DFT results

| compound | case | method | remark | ΔH of reaction at 298 K [kJ/mol] |
|---|---|---|---|---|
| gas-phase ligand exchange Ni(acac)2 + AlCl3 → Ni(acac)Cl + Al(acac)Cl2 | acac: acetylacetonate | r2SCAN-D4//ωB97X-D3(BJ) | not checked against measurements; a ground state's spin is unsure | -108.1 |